Simulation summary

r2SCAN meta-GGA gives Tl2TiO3 in Pnma a vibrational free energy (50 K) of 48 meV/atom, a vibrational free energy (100 K) of 42 meV/atom, a vibrational free energy (200 K) of 22 meV/atom, a vibrational free energy (298 K) of -7 meV/atom, a vibrational free energy (600 K) of -135 meV/atom and a vibrational free energy (1000 K) of -362 meV/atom. r2SCAN+rVV10 gives tetragonal CaSbTe₂F in P4/nmm (remark: has imaginary modes) a most imaginary phonon frequency of -64 cm-1. HSE06 + SOC predicts that electrons in PdSnS in Pca21 has a Seebeck coefficient at 600 K (doping 1e+18 per cm³) of -194 μV/K, a Seebeck coefficient at 600 K (doping 1e+19 per cm³) of -317 μV/K, a Seebeck coefficient at 600 K (doping 1e+20 per cm³) of -177 μV/K and a Seebeck coefficient at 600 K (doping 1e+21 per cm³) of -63 μV/K. r2SCAN meta-GGA predicts that ScZrSnC in P63mc has an electron phonon coupling lambda of 0.19, a three lowest branches share of lambda of 19 %, a superconducting temperature of 0.00 K, a superconducting temperature anisotropic of 0.00 K, a Sommerfeld coefficient with phonon enhancement of 2.7 mJ/(K² mol of formula units) and a states of both spins at Fermi level of 0.24 per eV per atom. r2SCAN+U predicts that Mn3Cr4CmO12 in Im-3 has a mean phonon frequency (Mn) of 261 cm-1, a mean phonon frequency (Cr) of 329 cm-1, a mean phonon frequency (Cm) of 86 cm-1 and a mean phonon frequency (O) of 461 cm-1. HSE06 + SOC gives holes in scheelite-type NaTcO₄ a highest power factor over relaxation time (300 K) of 18 ×10¹⁰ W/(m K² s), a highest power factor over relaxation time (600 K) of 29 ×10¹⁰ W/(m K² s) and a highest power factor over relaxation time (900 K) of 33 ×10¹⁰ W/(m K² s). r2SCAN meta-GGA gives hexagonal Ba₁₂Cl₅F₁₉ in P-62m (remark: signs depend on the cell's orientation) a piezoelectric strain coefficient (d11) of 1.8 pC/N. r2SCAN meta-GGA predicts that half-Heusler MgPdSb in F-43m has a mean linear thermal expansion at 300 K of 13.4 ppm/K, a mean linear thermal expansion from 300 to 1000 K of 14.0 ppm/K, a fully quasi harmonic thermal expansion at 300 K of 14.5 ppm/K, an electrons part of thermal expansion of 0.1 ppm/K, a mean Gruneisen parameter at 300 K of 1.86 and a thermal pressure at 300 K of 3.5 MPa/K.